First-principles data

DFT-HSE06 run on ordered Cd0.75Zn0.25O (space group Cmmm, no. 65), neutral O vacancy (next to 4 Cd and 2 Zn), 32-atom supercell, elemental reference states (remark: doubtful: it includes the strain energy of another functional's geometry) finished: ΔE_f = 2.86 eV
r2SCAN+D3(BJ) run on Hf2SnGeO8 (space group P2/m), neutral Ge-on-Hf antisite, 24-atom cell, from the pure elements finished: ΔE_f = 6.32 eV